DFT results

## CuAu-I Al0.5Ga0.5As
WC results
remark: doubtful: it includes the strain energy of another functional's geometry
energy of mixing from AlAs and GaAs in the F-43m structure: 4.230 meV/atom